* silicon nitride Si-N scission by HF2⁻ with NH4⁺ (aqueous, cluster model Si(NHSiH3)F2-NHSiH3), with 3 extra water molecules treated explicitly, 1 mol L⁻¹ preassembled etchant, via an associative pathway: LC-ωPBE-D3(BJ)/SMD//B3LYP-D4 (remark: this method missed its lab check; ωB97M-V's Si-N barriers are far below those from measured etch rates) ΔG‡ at 25 °C (maximum rise in G from the reactants or any prior minimum) 37.8 kJ mol⁻¹, log10 of the per-bond transition state theory rate in s⁻¹ at 25 °C with 1 M preformed etchant complex 6.2
* reaction Ru(Cp)* + O* → Ru(cyclo[CCHCHCHCH])* + OH* on Ru(0001): harmonic transition-state theory on r2SCAN+rVV10//rev-vdW-DF2 (remark: the same calculation in rev-vdW-DF2 missed its lab check on barriers; an adsorbate's ring lies on the surface, and has nearly left its metal) base-10 logarithm of the per-site reverse rate constant in s⁻¹ at 300 °C and unit coverages 1.6
* SiO2(101) (α-cristobalite, 4.9 single silanols/nm²), reaction O-AsCl2* + H2O → O-AsCl(OH)* + HCl (co-reactant's ligand exchange; following O-H* + AsCl3 → O-AsCl2* + HCl; the grafted As is bonded to one O of the surface), cell area 1.63 nm²: r2SCAN+rVV10 (remark: this method missed its lab check on barriers; a higher saddle may lie on the way) E(TS) − E(adsorbed reactants) 0.95 eV, energy of the transition state with respect to the infinitely separated reactants 0.16 eV, reverse activation energy relative to the adsorbed products 0.27 eV, overall barrier for reaction and desorption, taken as the largest uphill energy difference from any earlier to any later state 1.06 eV
* splitting of surface-bound SiCl3OH into adsorbed SiCl2OH and one chlorine adatom on the silicon-terminated (110) face of Mo3Si precovered with 11.8 oxygen atoms per square nanometer, supercell area of 1.35 nm²: harmonic transition-state theory on RPBE//rev-vdW-DF2 (remark: the surface itself rearranges; it may split as it lands; the layer has a lower arrangement that the search missed; the reactant is unbound in this method, so this means little) 200 °C forward rate constant, log10(k/s⁻¹) -1.0, 300 °C forward rate constant, log10(k/s⁻¹) 1.5, 400 °C forward rate constant, log10(k/s⁻¹) 3.2